compound; system; functional; remark; E(+3/+2) − EV, with EV of amorphous HfO2 [eV]
vacant O site with 2 additional H near the a-HfO2/a-SiO2 interface (model #2); depth in a-HfO2 = 1.0 Å, relative to interface 1; r2SCAN; "one site in one model; a metastable level in HSE06; the passivant doesn't stay bonded at the defect; the same calculation in HSE06 missed its lab check"; 0.57